First-principles data

r²SCAN+rVV10 predicts that Rb2Pu2ZrS6 [C2/m] has an electron effective mass of 34.00 m_e.
r²SCAN+rVV10 gives C10H10Cl2CoN2O2 [C2/c] an electron effective mass of 10.00 m_e.
DFT (r2SCAN) gives SrAg(CO3)2 [C2/c] an electron effective mass of 3.80 m_e.
r²SCAN+U predicts that MgMn3TiO8 [Cm] has an electron effective mass of 3.50 m_e.
r²SCAN+U gives PbUCl6 [P-31c] an electron effective mass of 11.00 m_e.
r²SCAN+rVV10 predicts that Rb2SnP2 [Ibam] has an electron effective mass of 1.10 m_e.
DFT (r2SCAN) predicts that BaCdPuO5 [C2/c] has an electron effective mass of 10.00 m_e.
r²SCAN+rVV10 predicts that BaSrOSe [Pca21] has an electron effective mass of 0.40 m_e.
DFT (r2SCAN) predicts that Li2CaP2O7 [R32] has an electron effective mass of 0.62 m_e.
DFT (r2SCAN) gives Ag5(PO4)F2 [Amm2] an electron effective mass of 0.45 m_e.
r²SCAN+rVV10 predicts that Tl2Ba2S3 [C2/m] has an electron effective mass of 0.72 m_e.
DFT (r2SCAN) gives RbYSiO4 [P21/m] an electron effective mass of 0.53 m_e.
r²SCAN+rVV10 predicts that Y6IrI10 [P-1] has an electron effective mass of 9.70 m_e.
r²SCAN+rVV10 predicts that Bi2AlS4Br [C2/m] has an electron effective mass of 0.45 m_e.
DFT (r2SCAN) gives Ba6SrZr(BO3)6 [R-3] an electron effective mass of 19.00 m_e.
r²SCAN+rVV10 predicts that Rb4TlLa3S8 [R-3m] has an electron effective mass of 0.29 m_e.
DFT (r2SCAN) predicts that AcCrO4Br [C2/m] has an electron effective mass of 12.00 m_e.
DFT (r2SCAN) gives Na2TbMoO4(PO4) [Ibca] an electron effective mass of 4.60 m_e.
r²SCAN+U gives Cr4OF11 [P2] an electron effective mass of 4.30 m_e.
r²SCAN+rVV10 gives Rb6AuH2Cl3 [C2/m] an electron effective mass of 0.90 m_e.
DFT (r2SCAN) gives Li2Ca5F12 [C2/m] an electron effective mass of 0.64 m_e.
r²SCAN+rVV10 predicts that K2CeAg2Se4 [C2/m] has an electron effective mass of 27.00 m_e.
r²SCAN+rVV10 predicts that K2PdAs2 [Cmcm] has an electron effective mass of 1.10 m_e.
r²SCAN+rVV10 gives DyBr3 [C2/m] an electron effective mass of 1.00 m_e.
r²SCAN+rVV10 predicts that C3H5N [Pnma] has an electron effective mass of 0.94 m_e.
DFT (r2SCAN) gives BaP2TeS8 [R-3] an electron effective mass of 1.10 m_e.
r²SCAN+rVV10 predicts that As2S5 [C2/c] has an electron effective mass of 1.20 m_e.
DFT (r2SCAN) predicts that Sr2ErGaS5 [Cmc21] has an electron effective mass of 0.38 m_e.
r²SCAN+U predicts that Fe2AlO4 [I-4m2] has an electron effective mass of 1.90 m_e.
r²SCAN+rVV10 gives orthorhombic perovskite CsCaI3 an electron effective mass of 0.83 m_e.
DFT (r2SCAN) gives Li4ZnReO6 [C2] an electron effective mass of 3.80 m_e.
r²SCAN+U gives Tl2FeP2O6 [C2/m] an electron effective mass of 3.30 m_e.